Crystal & Symmetry & Method & Remark & Result \\
\hline
AuTe₂I & #51 & PBEsol & doubtful & D(E) averaged from about 0.2 eV below to about 0.2 eV above EF 0.114 states/eV per atom \\
In₄NPAs₂ & #111 & PET-OMat-S (machine-learned potential) & - & C44 34.61 GPa \\
ordered Ta₀.₅Nb₀.₅N & #44 & AM05 & - & D(E) averaged from about 0.2 eV below to about 0.2 eV above EF 0.078 states/eV per atom \\
GePb7C7Sn & P3m1 & PBE & doubtful & D(E) averaged from about 0.4 eV below to about 0.4 eV above EF 0.219 states/eV per atom \\